| Compound | Symmetry | System | Method | Remark | Result |
|---|---|---|---|---|---|
| V2Pd | Fmmm | - | PBEsol | - | formation energy -0.16 eV per atom |
| LaNiRuSn2 | #119 | - | PBEsol | - | volume 21.0 Å³ per atom |
| Hf3ZrO | #221 | - | LDA | - | volume 17.2 Å³ per atom |
| MgCd2Te3 | #164 | - | PBEsol | - | bulk modulus 54 GPa |
| ScAu4 | #87 | +1.6% [110] uniaxial strain | PBEsol | - | lowest optical phonon at the zone centre (negative if imaginary) 76.49 cm⁻¹ |
| XA-type Fe2CoSi | - | biaxially strained by +0.75% in the (001) plane | r2SCAN | - | volume 10.8 Å³ per atom |
| ScTi3N4 | #65 | - | PBEsol | - | elastic Debye temperature 937.2 K |
| MoP4 | #15 | - | r2SCAN | - | formation energy -0.40 eV per atom |
| ZrIr2As2 | #139 | at the lattice parameters of ZrCo2As2 | PBEsol+SOC | - | density of states within about 0.2 eV of the Fermi level 0.655 states/eV per atom |
| CsRbN3I | #90 | - | TPSSh | - | computed band gap 5.02 eV |
| GaAl2B2Sb5 | #160 | - | PBEsol | - | volume 24.3 Å³ per atom |
| Mg3Cd3Se2Te4 | #156 | - | PBEsol+D3(BJ) | doubtful | mean electronic relative permittivity 6.861; long-wavelength refractive index (mean over directions) 2.619 |
| rhombohedral BN | - | -2% [11-20] uniaxial strain | rev-vdW-DF2 | - | lowest optical phonon at the zone centre (negative if imaginary) 735.6 cm⁻¹ |
| LaLuV2O8 | #119 | biaxially strained by -0.5% in the (001) plane | HSE06 | - | computed smallest direct gap 4.634 eV; energy relative to the unstrained cell 0.479 meV/atom; mean in-plane stress, positive in tension -1.110 GPa |
| ZrCo2P2 | #164 | +2% [11-20] uniaxial strain | r2SCAN | - | mean transverse strain -0.607 % |
| Ga2AlPSb2 | #156 | +1.5% [1-100] uniaxial strain | PBEsol | - | volume 26.1 Å³ per atom |
| Y2NiMg | #123 | at the lattice parameters of Y2NiZn | rMS-RPBEl | - | density of states within about 0.2 eV of the Fermi level 0.662 states/eV per atom |
| ordered MgSi1.5Ge0.5O5 | #2 | - | PBEsol | - | hole mass (harmonic mean over directions) 2.946 m_e; shear modulus (Hill average) 92.24 GPa; Young's modulus (Hill average) 233.4 GPa; Poisson's ratio (Hill average) 0.265; longitudinal speed of sound in a polycrystal 8.751 km/s |
| B1 SrO | - | ε_biax = +1.6% in the (001) plane, all other strains zero | LDA | - | energy relative to the unstrained cell 5.931 meV/atom; mean in-plane stress, positive in tension 3.762 GPa |
| PdPt7In4 | P-1 | - | r2SCAN | - | density of states within about 0.4 eV of the Fermi level 0.348 states/eV per atom; highest zone-centre vibration of the computed cell 186.4 cm⁻¹; energy of mixing from Pd2In and Pt2In in the C2/m structure -11.65 meV/atom |
| CsRbK2CdAs2 | R3m | - | PBEsol | without LO-TO splitting | highest zone-center phonon frequency 257 cm⁻¹ |
| In6P5As | #21 | - | r2SCAN | - | lattice constant a 5.940 Å; lattice constant b 17.82 Å; lattice constant c 5.940 Å; density 4.853 g/cm³; mean distance to the nearest neighbour 2.565 Å |
| Mo4Al | #87 | - | PET-OMat-S (machine-learned potential) | - | elastic constant C44 110.0 GPa; Poisson's ratio (Hill average) 0.308; longitudinal speed of sound in a polycrystal 6.249 km/s; transverse speed of sound in a polycrystal 3.289 km/s; elastic Debye temperature 438.4 K |
| Hf2Mn3Ga | #166 | biaxially strained by +1% in the (0001) plane | HSE06 | - | lowest optical phonon at the zone centre (negative if imaginary) 111.0 cm⁻¹ |
| LuScO2 | #166 | - | PBEsol | - | volume 15.6 Å³ per atom |
| Cs2NaRhI4Br2 | #12 | - | r2SCAN | - | density 4.417 g/cm³; mean distance to the nearest neighbour 2.862 Å; lattice constant a 13.88 Å; lattice constant b 7.985 Å; lattice constant c 7.262 Å; β of the conventional cell 98.32 ° |
| MgYCu3Ag | #160 | - | r²SCAN+SOC | - | density of states within about 0.2 eV of the Fermi level 0.434 states/eV per atom |
| B2 AuMg | Pm-3m | - | PBEsol | - | density of states within about 0.2 eV of the Fermi level 0.281 states/eV per atom; mean Fermi velocity 13.42 10⁵ m/s |
| MoCuAl4 | P4/mmm | - | r2SCAN | - | resistivity from phonons at 300 K (in the basal plane) 23.37 μΩ cm; resistivity from phonons at 300 K (along c) 23.51 μΩ cm; electron-phonon coupling constant λ 0.404; electrons' mean free path at 300 K 6.863 nm |
| ordered KCuSe0.25S0.75 | #44 | biaxially strained by +2.4% in the (010) plane | HSE06 | without LO-TO splitting | highest zone-center phonon frequency 267 cm⁻¹ |
| Ba2ScNaO4 | #123 | - | r²SCAN+D3(BJ)-ATM | doubtful | mean electronic relative permittivity 4.200; long-wavelength refractive index (mean over directions) 2.049 |
| B5N3As2 | #38 | - | PET-OMAD-S (machine-learned potential) | - | volume 11.1 Å³ per atom |